SnTeO4 [Cmmm] by MACE-MPA-0+D3(BJ) (machine-learned potential) => shear modulus (Hill average) 57.46 GPa, Young's modulus (Hill average) 155.3 GPa, Poisson's ratio (Hill average) 0.352, longitudinal speed of sound in a polycrystal 6.296 km/s, transverse speed of sound in a polycrystal 3.011 km/s, elastic Debye temperature 422.9 K